{"compound": "amorphous InGaZnO4 of low density (4.75 g/cm³)", "system": "O atom (of those within 4 Å) whose 1s level changes most at an O vacancy holding one H (charge -1; with two electrons trapped on metals)", "method": "LAK ΔSCF on r²SCAN geometries", "remark": "not checked against measurements; a learned potential made the glass; most sites may ionize in a larger cell; some sites aren't minima in HSE06; some sites include a lasting rearrangement of the glass; most sites are probably less stable than at charge +1", "1σ width of the O 1s core-level shift (CLS) distribution for 26 sites [eV]": 0.39}